Simulation summary

the reaction CH3NCH* → CH3N* + CH* on Al-terminated D023-ZrAl3(110) | rev-vdW-DF2 | C-N bond length in the transition state (breaking bond): 2.07 Å | magnitude of the imaginary vibrational wavenumber at the saddle point, slab kept rigid: 392 1/cm | net QTAIM charge on the adsorbate in the transition state: -2.42 e | zero-point vibrational energy correction to the forward reaction barrier: -0.11 eV
SiBr$_{3}$CH$_{3}$* → SiBr$_{2}$CH$_{3}$* + Br* on the Si-terminated Mo$_{5}$Si$_{3}$(110) surface | harmonic transition-state theory on r2SCAN+rVV10//rev-vdW-DF2 (remark: the same calculation in rev-vdW-DF2 missed its lab check on barriers; an adsorbed state has a lower form, perhaps behind a barrier; DFT didn't follow the whole path) | log10 of the rate constant of the forward reaction in s⁻¹ at 200 °C: 7.4 | log10 of the rate constant of the forward reaction in s⁻¹ at 300 °C: 8.3 | log10 of the rate constant of the forward reaction in s⁻¹ at 400 °C: 8.9
A-type La$_{2}$O$_{3}$, C dopant on a La site ($\mathrm{C_{La}}$), net spin moment: 1 μB for charge +2, 0 μB for charge +1 | r2SCAN (remark: the same atoms are lower as another defect; from an extrapolated curve; such barriers missed their lab check, and real ones can be far lower) | Marcus-theory energy barrier to electron capture, initial charge +2: 2.15 eV
single aluminum adatom at the B-type step edge, with its triangular microfacet, on hafnium (0001) | transition-state theory on r2SCAN+rVV10 with PBEsol's prefactor (remark: this method missed its lab check on barriers; the slab's magnetism may be an artefact) | hopping rate per path along the step edge, at its foot, at 25 °C: 6700 s⁻¹ | hopping rate per path along the step edge, at its foot, at 100 °C: 380000 s⁻¹ | hopping rate per path along the step edge, at its foot, at 250 °C: 3.9e+07 s⁻¹ | hopping rate per path along the step edge, at its foot, at 400 °C: 5e+08 s⁻¹
amorphous In-Zn oxide (In:Zn = 1:2), Zn atom (bonded to 4 O; 2.34 Å from the defect) at interstitial H (charge +1; as a hydroxyl; nearest metals Zn at 2.3 Å, Zn at 2.4 Å, In at 2.5 Å, Zn at 2.5 Å and Zn at 2.6 Å) | LAK on r2SCAN geometries (remark: such values missed their lab check; a learned potential made the glass) | ⁶⁷Zn quadrupolar coupling constant C_Q: -13.3 MHz
hydroxylated monoclinic ZrO2(001), with 7.5 bridging OH per nm², band of the O-H stretch of hydrogen-bonded OH bonded to two Zr (3 modes per cell) at the reacting site before the step O-H* + MoO2Cl2 → O-MoO2Cl* + HCl, 1.1 nm² cell | r2SCAN+rVV10 (remark: not checked against measurements) | per-cell infrared absorption intensity for light polarized normal to the surface: 14 km/mol
α-Al$_{2}$O$_{3}$ (#167), defect pair of a N dopant on an O site and an interstitial Cu atom ($\mathrm{N_{O}}$–$\mathrm{Cu_{i}}$), charge -1, spin 1/2, about C1 symmetry, nucleus: O with 4 Al at 1.81 to 2.08 Å and 1 Cu at 2.29 Å, 2.08 Å from the atom with the most spin | PBEsol on HSE06 geometries (remark: this charge is never the stable one) | ¹⁷O isotropic hyperfine coupling constant: -131 MHz | anisotropic ¹⁷O hyperfine coupling constant b (A∥ = a + 2b): -11.0 MHz | oxygen-17 quadrupole coupling constant (QCC): 1.90 MHz | local spin population from Voronoi analysis: 0.081 electrons
amorphous 3:1:1 indium-gallium-zinc oxide, H atom (neighbours Zn at 1.76 Å (which has 3 O), Zn at 1.79 Å (4 O); nearest O at 2.83 and 2.84 Å) at an O vacancy holding one H (charge +1; as H on metal; the missing O was bonded to 2 In and 2 Zn; nearest metals Zn at 1.7 Å, Zn at 1.8 Å, In at 2.5 Å, In at 2.7 Å and Zn at 3.6 Å) | HSE06 on r2SCAN geometries (remark: such values missed their lab check, which had only other elements; a learned potential made the glass) | C_Q (e²qQ/h) of ²H: 0.052 MHz | asymmetry parameter η of the electric field gradient tensor: 0.31